First-principles data

Formula	Space group	Case	Functional	Remark	b(⁹¹Zr) (axial hf coupling, A∥ = a + 2b) [MHz]
monoclinic zirconium(IV) oxide	P2$_{1}$/c	F in an interstitial position adjacent to H in an interstitial position, charge +1, spin 1/2, about C1 symmetry, nucleus: Zr with 7 O at 2.07 to 2.24 Å, 2.19 Å from the atom with the most spin	DFT-HSE06	the isotropic part lacks core polarization	0.63